Q: What does DD-PBE0 on HSE06 geometries give for Sr on Zr's site next to a vacancy of O in monoclinic ZrO2 [P21/c] (charge -1, spin 1/2, on the O site with 3 Zr at a mean 2.09 Å, about C1 symmetry, nucleus: Zr with 6 O at 2.00 to 2.28 Å, 3.59 Å from the atom with the most spin) (remark: hardly checked against measurements for such a metal; much of the isotropic part may be the PAW potential's error; the isotropic part is numerically unsure by about 3 MHz; the orbital term is left out, and may be large; the isotropic part lacks core polarization)?
A: The ⁹¹Zr isotropic hyperfine coupling constant is -68.1 MHz.

Task: estimate the DD-PBE0 on HSE06 geometries result for the La_{Hf}-V_{O} complex in ordered Hf0.5Zr0.5O2 [No. 7] (polar orthorhombic phase, Hf and Zr in alternate (001) planes, charge 0, spin 1/2, on the O site with 2 Hf and 1 Zr at a mean 2.11 Å, about C1 symmetry, nucleus: Zr with 6 O at 2.04 to 2.23 Å, with the most spin) (remark: the isotropic part is numerically unsure by about 3 MHz; the isotropic part lacks core polarization).
Answer: ⁹¹Zr isotropic hyperfine coupling constant -90.5 MHz